Computed values

formula; case; method; remark; minimum Mo–Mo bond length [Å]; maximum Mo–Mo bond length [Å]; substrate–adsorbate bond distance d(Mo–Cl) [Å]
bare Mo(110); "surface Mo atom (bonded to 10 Mo, and to Cl of the adsorbate; 0.1 Å above the adsorbate-free surface's top heavy atom; one of 4 alike) beside intact adsorbed Si2Cl6, coverage 0.89 per nm²"; r²SCAN+rVV10; at best metastable, as a reacted form is lower; 2.67; 3.18; 2.73